## ordered Mg0.75Zn0.25Ga [Immm, No. 71]
vdW-DF3-opt1 results
remark: doubtful: it includes the strain energy of another functional's geometry
formation enthalpy: -0.08 eV/atom

## V3TaTe8 [R-3m, No. 166], two-dimensional crystal, 1L
TM results
remark: doubtful: it includes the strain energy of another functional's geometry
formation enthalpy: -0.31 eV/atom

## Ag4Cu4Rh [I4/mmm, No. 139]
hybrid DFT (HSE06) results
formation enthalpy: 0.12 eV/atom

## BiCoLa4Sb [Amm2, No. 38]
hybrid DFT (HSE06) results
formation enthalpy: -0.69 eV/atom

## Mo3TeSSe4 [Cm, No. 8]
rev-vdW-DF2 results
formation enthalpy: -0.66 eV/atom

## RhKCs2F6 [Fm-3m, No. 225]
vdW-DF3-opt2 results
remark: doubtful: it includes the strain energy of another functional's geometry
formation enthalpy: -2.53 eV/atom

## B3PAsSb [Cm, No. 8]
MACE-MPA-0 (machine-learned potential) results
formation enthalpy: 0.07 eV/atom

## RuPu [Pm-3m, No. 221]
DFT (LDA) results
remark: doubtful
formation enthalpy: -0.20 eV/atom

## In4TeSe2S, sheet
PET-MAD-S 1.6 (machine-learned potential) results
formation enthalpy: -0.61 eV/atom

## Ni3Fe2Mn5 [Cmmm, No. 65]
DFT-PBEsol results
formation enthalpy: 0.10 eV/atom

## Pd2RuHf3 [P4/mmm, No. 123]
DFT (LDA) results
remark: doubtful: it includes the strain energy of another functional's geometry
formation enthalpy: -0.69 eV/atom

## Zn4Ni5Cr [P4/mmm, No. 123]
DFT (r2SCAN) results
formation enthalpy: -0.14 eV/atom